Simulation summary

1. Ge(111) covered by 1 ML F (one per top Ge atom), etch step Cl2(g) → Cl (near the surface, with no covalent bond to it) + Cl (on a further Ge), with the surface's Ge-Ge parted (the first reaction of Cl2 near the Ge-Ge back bond of (*Ge)3GeF), cell area 1.25 nm²: r²SCAN+rVV10 (remark: its electronic state is in doubt) Cl-Cl distance at the transition state, a bond that the reaction breaks 2.38 angstrom, ω_imag at the TS, lower bound on its absolute value 238 cm-1
2. bare InP(110), etch step Cl2(g) → Cl (on 1 In and 1 P) + Cl (on 1 In), with the surface's In-P parted (Cl2 breaking its Cl-Cl bond), 1.47 nm² cell: r²SCAN+rVV10 Cl-Cl distance at the transition state, a bond that the reaction breaks 2.43 angstrom, ω_imag at the TS, lower bound on its absolute value 59 cm-1